## Ba$_{2}$N$_{2}$Zn [I4/mmm]
HSE06, on r²SCAN's cells results
pressure derivative of the HSE06 energy gap: -38.1 meV per GPa
HSE06 band gap volume deformation potential: 2.18 eV